Computed values

Formula & System & Method & Remark & Minimum bond length from adsorbed-species nickel to surface aluminum [Å] & Minimum bond length from adsorbed-species nitrogen to surface aluminum [Å] & Longest C-N bond length in the adsorbate [Å] & Largest C-C bond length inside the adsorbate [Å] & Longest Ni-N bond length in the adsorbate [Å] \\
\hline
Ni(Me-amd)2 adsorbed on Al/Ni-terminated NiAl(110) precovered with 12.2 Al per nm² & 1.64 nm² cell, Me-amd: N,N'-dimethylacetamidinate & rev-vdW-DF2 & the surface itself rearranges; an adsorbed state may be short-lived & 2.31 & 1.92 & 1.49 & 1.51 & 2.01 \\